DFT results

## YNiSb (space group F-43m), -1.2% (001) biaxial strain
LDA results
theoretical direct band gap: 1.244 eV

## SnGeSSe (space group R3m)
MS0 results
hole conductivity effective mass (directional harmonic mean): 0.291 m_e